Simulation summary

r²SCAN gives C on O's site next to Sr on Hf's site in HfZrO4 (Pc) (polar orthorhombic phase, Hf and Zr in alternate (001) planes, charge -2, on the O site with 2 Hf at 2.12 to 2.24 Å and 2 Zr at 2.15 to 2.26 Å) (remark: such values missed their lab check) an O 1s binding energy shift relative to defect-free bulk in the initial-state approximation (single atom 3.1 Å from the defect centre) of -0.36 eV, an initial-state O 1s core-level binding-energy shift relative to the perfect crystal (single atom 3.2 Å from the defect center, lower value of the 2 inequivalent sites at that distance) of -0.79 eV, an O 1s BE shift vs. defect-free bulk in the initial-state approximation (single atom 3.2 Å from the defect centre, higher-valued of 2 environments at this distance) of -0.52 eV, an O 1s binding energy shift relative to defect-free bulk in the initial-state approximation (single atom 3.3 Å from the defect centre) of -0.33 eV and an O 1s binding energy shift relative to defect-free bulk in the initial-state approximation (single atom 3.7 Å from the defect centre) of -0.60 eV.